DFT results

formula & case & theory & remark & result \\
\hline
interstitial hydrogen close to the interface of a-SiO2 on 1L MoS2 & 0.4 Å on the monolayer MoS2 side of interface 1, bonded to 1 oxygen at charge +1 but to 1 hydrogen at charge -1 & HSE06+D3(BJ) & one site in one model; includes a wider rearrangement of the stack; the defect moves or rebonds away from this site; its depth differs with its charge; this method missed its lab check & effective correlation energy U (negative for negative-U behavior), charge state 0 -0.32 eV \\
tetragonal P42/nmc Hf0.25Zr0.75O2 with Mg substituting 3.12% of the cation sites and charge-compensating vacancies on 1.56% of the O sites & σ = 0, single SQS configuration, Zr24Hf7MgO63 & r2SCAN+rVV10 & - & mean net Bader charge of Mg 1.77 e; mean net Bader charge of Zr 2.69 e; mean net Bader charge of Hf 2.74 e; mean net Bader charge of O -1.36 e \\
interfacial W at coincident Rh(111)/TiN(001) & 1 solute per 1.00 nm², 16:11 surface unit cell match, twist angle 4.3°, TiN strain 2.4% and -0.8% & PBEsol & not checked against measurements; an idealized interface, with no sites tried inside the TiN & solute binding energy at the most stable site relative to a substitutional site in bulk Rh, negative if bound -0.18 eV \\
CrF3(01-12) at its fivefold site & reaction Cr(CH3)2* + F* + Al(CH3)3(g) → Cr(CH3)3* + AlF(CH3)2(g) at a top Cr atom (originally bonded to 5 F), 1.27 nm² cell & r2SCAN+rVV10 & not checked against measurements; a state may be metastable; includes a rearrangement of the surface & energy of reaction for ligand uptake 1.35 eV \\
amorphous In-Zn oxide (In:Zn = 1:2) & O atom (bonded to 2 In and 2 Zn at 1.97 to 2.25 Å) (the lower in coupling of 2 such), defect-free, quenched sample 4 & r2SCAN with semicore states & such values missed their lab check; a learned potential made the glass & ¹⁷O QCC (C_Q) -3.25 MHz \\
gas-phase protolysis Ti(N(CH3)2)2Cl2 + N2H4 → Ti(N(CH3)2)(NH2NH)Cl2 + HN(CH3)2 & - & transition-state theory with Eckart tunneling on ωB97M-V//ωB97X-D3(BJ) & this method missed its lab check on rates & log10 of the per-collision reaction probability at 100 °C in the high-pressure limit -9.8; log10 of the per-collision reaction probability at 200 °C in the high-pressure limit -9.2; log10 of the per-collision reaction probability at 300 °C in the high-pressure limit -8.7; log10 of the per-collision reaction probability at 400 °C in the high-pressure limit -8.3 \\
hafnon (hafnium silicate) & F_O-P_Si associate, charge +1, spin 1/2, about Cs symmetry, nucleus: P with 3 O at 1.54 Å, part of the defect and with the most spin & r2SCAN on HSE06 geometries & this charge is never the stable one & spin density integrated over the atom's Voronoi cell 0.497 electrons \\
bare Ge(100), with buckled dimers (p(2×2)) & N atom (bonded to 2 C and Zr, and to Ge of the surface; one of 2 alike) of intact adsorbed ZrCp(NMe2)3, coverage 0.78 per nm² & PBEsol ΔSCF on r2SCAN+rVV10 geometries & not checked against measurements & ΔBE N 1s vs. isolated ZrCp(NMe2)3 molecule (N bonded to 2 C and Zr, 3-atom average) 1.19 eV \\
reaction N2H4* → 2 NH2* on Rh(211) precovered with 1.7 hfac per nm² & 1.78 nm² cell, hfac: hexafluoroacetylacetonate & harmonic transition-state theory on rev-vdW-DF2 & this method missed its lab check on clean surfaces' barriers; the layer has a lower arrangement that the search missed; the search may have missed a lower arrangement of the layer & log10 of the reverse rate constant in s⁻¹ at 300 °C, per site at unit coverages -6.2 \\
Zn segregated to the coincidence interface between Cu(111) and Ti(0001) & Γ = 1/0.66 atoms/nm², 4:3 interface supercell, twisted by 30°, Ti lattice strained -0.6% and -0.6% & RPBE & the same calculation in r2SCAN missed its lab check; an idealized interface, with no sites tried inside the Ti; the conductor would break within itself first & ΔW_sep per solute atom (Rice-Wang), solute on the Ti fracture surface, negative for embrittlement -0.02 eV \\
an N dangling bond (backed by three Ga) with Se in place of the N near the interface of SiO2 on the polar faces of GaN & 1.1 Å into the GaN from interface 2, the N face, (000-1), of GaN against SiO2 & r2SCAN & one site in one model; shallow levels aren't counted & charge state stable throughout the band gap of GaN 0.00 e \\
zincblende gallium arsenide & S_As-v_Ga associate, charge -1, spin 1/2, about Cs symmetry, nucleus: Ga with 4 As at 2.46 to 2.50 Å, 2.47 Å from the atom with the most spin, mean of 2 alike & r2SCAN on HSE06 geometries & the isotropic part lacks core polarization; in a test radical the isotropic part was over 25% off the all-electron value & A_iso(⁶⁹Ga) 29.9 MHz; ⁶⁹Ga anisotropic hyperfine parameter b (A∥ = a + 2b) 10.1 MHz \\
La2Hf2O7 with an amorphous structure & reaction Hf-O + H2O → Hf-OH + H-O of one molecule with one Hf-O bond, at one typical bond & PBE0-D3(BJ) on r2SCAN+rVV10 geometries & the same calculation in r2SCAN+rVV10 missed its lab check on reaction energies; a learned potential made the glass; the search is unsure in glasses with a metal; many such bonds gave no path; the energy may include a settling of the glass & E(product) − E(empty glass) − E(free molecule) -0.64 eV \\
Ag(111) (clean surface) & ordered monolayer of the carboxylic acid C7HF5O2 (R-COOH → RCOO* + ½ H2, R = pentafluorophenyl), molecular coverage 3.47 nm⁻², 2 per periodic cell & optB88-vdW on rev-vdW-DF2 geometries & this kind of calculation missed its lab check; such changes were mostly too negative; noisy by about 0.05 eV & work function difference (coated minus uncoated) 1.16 eV \\
bare Pt(111) & C atom (bonded to 3 F and C; C-F 1.34 Å, C-C 1.53 Å) of intact adsorbed hexafluoroacetylacetone (enol), coverage 0.94 per nm² & RPBE ΔSCF on r2SCAN+rVV10 geometries & its lab check passed, but had no case like this & EB(C 1s) (EF = 0, calibrated to one experimental line) 291.15 eV \\
gas-phase reaction CpRu(CO)2(C2H5) + CH3SH → Ru(C2H5)(CH3S)(CO)2 + C5H6 & - & PBE0-D3(BJ)//ωB97X-D3(BJ) & the same calculation in ωB97M-V missed its lab check on transition metals' reaction enthalpies & ΔH_rxn at 298 K 121.9 kJ mol⁻¹ \\
gas-phase dissociation NbCl5(SMe2) → NbCl5 + Me2S & - & r2SCAN-D4//ωB97X-D3(BJ) & not checked against measurements & BDE at 0 K 0.83 eV \\
a-GaZnO (Ga:Zn = 1:2) & Zn atom (with a share of the trapped electrons; neighbours O at 2.03 and 2.05 Å; nearest metal Zn at 2.64 Å; 2.63 Å from the defect) at interstitial H (charge -1; as a hydroxyl; nearest metals Zn at 2.4 Å, Zn at 2.6 Å, Zn at 2.6 Å, Zn at 2.6 Å and Zn at 2.7 Å) & r2SCAN ΔSCF & not checked against measurements; a learned potential made the glass; metals trap two of the electrons, and in HSE06 such forms are almost never as stable as charge +1; includes a lasting rearrangement of the glass; without the cell's charged background, about 0.2 eV higher per unit of positive charge & zinc 2p core-level binding energy minus its mean value in the film without defects 0.33 eV \\
amorphous In-Ga oxide (In:Ga = 3:1) & O atom (bonded to 3 In and 1 Ga; 3.00 Å from the defect) at interstitial H (charge -1; as a hydroxyl; nearest metals In at 2.3 Å, In at 2.4 Å, In at 2.7 Å, In at 2.9 Å and In at 2.9 Å) & HSE06 on r2SCAN geometries & such values missed their lab check; a learned potential made the glass; metals trap two of the electrons, and in HSE06 such forms are almost never as stable as charge +1 & ¹⁷O QCC (C_Q) -1.99 MHz \\
N substituting for O at the 180° domain wall on (010) in ferroelectric orthorhombic (Pca2_1) ZrO2 & same tetragonal distortion in both domains, no polar-layer offset, q = -1, defect at nonpolar parent coordinates (0.25, 0.25, 0.25), 4-coordinate O site, 54 Å² of DW per defect, DW motion without O leaving its cation tetrahedron & LDA on r2SCAN+rVV10 geometries & not checked against measurements; uncorrected for its images' field, which can attract the wall & Ea for domain-wall motion past the defect (overall, easy direction) 0.402 eV; overall DW propagation barrier across the defect site (harder direction) 0.404 eV \\
the aqueous cleavage of the Si-N bond of Si(NH2)2-NH in the ring Si(NH2)2NH(SiH2NH)3 (a cluster model of silicon nitride) by water (helped by H3PO4) & 3 further explicit waters, etchant at 1 mol/L, associative path & LC-ωPBE-D3(BJ)/SMD//B3LYP-D4 & this method missed its lab check; the change with temperature is unreliable; probably overstates the barrier, as another protonated group would leave first; another path, with a much lower barrier, may be taken instead; ωB97M-V's Si-N barriers are far below those from measured etch rates & log10 of the Eyring rate constant per bond (s⁻¹) at 80 °C and 1 M etchant 4.3; log10 of the Eyring rate constant per bond (s⁻¹) at 160 °C and 1 M etchant 5.8 \\
short-circuited Pt(111)/wurtzite Al0.67Sc0.33N(0001)/Pt(111) capacitor & film 8 cation layers thick, zigzag-chain ordering of the rarer cation, fcc Pt coherently strained to the film, abrupt monodomain model, top electrode's interface-facing metal layer fully substituted by Nb, P pointing away from the bottom interface & PBEsol on r2SCAN+rVV10 geometries & not checked against measurements; an electrode reconstructed & out-of-plane E-field in the film (negative if depolarizing) -0.8 MV/cm \\
Ta_Mo in a-Mo2C & unweighted average over sites & RPBE on r2SCAN geometries & not checked against measurements; a learned potential made the glass & substitution energy relative to bulk Ta and bulk Mo -0.41 eV \\
adsorbate-free Si0.5Ge0.5(001)-2×1 & band of the wag of SiH2 bonded to two Si (mixed with the twist of SiH2 bonded to two Si; rock of SiH3 bonded to Si; one mode per cell) at the reacting site after the step Si2H6(g) → Si2H5* + H* (at the two atoms of one dimer (bare Si and bare Si)), A_cell = 2.5 nm² & rev-vdW-DF2 & the product may have lower forms & band position (harmonic approximation) 657 cm^-1 \\